Computed values

[PBEsol (partly with r²SCAN force constants) + T-matrix and Boltzmann transport] 4H-SiC [P63mc, hexagonal], beryllium replacing carbon (Be_C), 1×10²⁰ cm⁻³ defects of charge -2 on quasi-cubic C sites of the 4H lattice, ignoring scattering by free carriers (remark: the same calculation in r2SCAN missed its lab check on dopants that give free carriers; the change in the bonds probably reaches beyond the atoms calculated): mean phonon-defect scattering rate from the mass change alone (2 THz) = 0.00091 ns⁻¹, mean phonon-defect scattering rate from the mass change alone (3 THz) = 0.0046 ns⁻¹, mean phonon-defect scattering rate from the mass change alone (4 THz) = 0.015 ns⁻¹, mean phonon-defect scattering rate from the mass change alone (6 THz) = 0.084 ns⁻¹, mean phonon-defect scattering rate from the mass change alone (8 THz) = 0.35 ns⁻¹, mean phonon-defect scattering rate from the mass change alone (12 THz) = 0.45 ns⁻¹
[HSE06 (partly with r²SCAN force constants) + T-matrix and Boltzmann transport] corundum-type Ga2O3, nitrogen replacing oxygen (N_O), defects of charge -1 at 1 × 10²⁰ cm⁻³, no scattering by free electrons or holes (remark: the same calculation in r2SCAN missed its lab check on dopants that give free carriers): mean phonon-defect scattering rate from the mass change alone (1.5 THz) = 0.00018 ns⁻¹, mean phonon-defect scattering rate from the mass change alone (2 THz) = 0.00053 ns⁻¹, mean phonon-defect scattering rate from the mass change alone (3 THz) = 0.0023 ns⁻¹, mean phonon-defect scattering rate from the mass change alone (4 THz) = 0.0050 ns⁻¹, mean phonon-defect scattering rate from the mass change alone (6 THz) = 0.0042 ns⁻¹, mean phonon-defect scattering rate from the mass change alone (8 THz) = 0.13 ns⁻¹